DFT results

the conversion of surface-bound N₂H₄ to surface-bound NH₂NH and one H adatom on Rh(211) with acac preadsorbed at an areal density of 1.7 nm⁻² (1.78 nm² cell, acac: acetylacetonate) was studied in harmonic transition-state theory on rev-vdW-DF2 (remark: this method missed its lab check on clean surfaces' barriers; any barrier to entering the layer is left out), where its decadic logarithm of the reactive sticking coefficient at 300 °C in the absence of blocking by the layer equals 0.0. Within harmonic transition-state theory on rev-vdW-DF2, NH₃(a) → NH₂(a) + H(a) on Ru(0001) precovered with 1.3 hexafluoroacetylacetonato ligands/nm² (1.59 nm² cell, hfac: hexafluoroacetylacetonate) (remark: this method missed its lab check on clean surfaces' barriers; any barrier to entering the layer is left out) is found to have a decadic logarithm of the reactive sticking coefficient at 300 °C in the absence of blocking by the layer of -0.9. Within harmonic transition-state theory on rev-vdW-DF2, the reaction MoCl4* → MoCl3* + Cl* on Mo(321) precovered with 10.8 O per nm² (1.11 nm² cell) (remark: this method missed its lab check on clean surfaces' barriers; the layer rearranges into a higher form than its reference, and a lower one may exist; may be too fast, as any rise to the separated fragments isn't counted) is found to have a decadic logarithm of the reactive sticking coefficient at 300 °C in the absence of blocking by the layer of 0.0.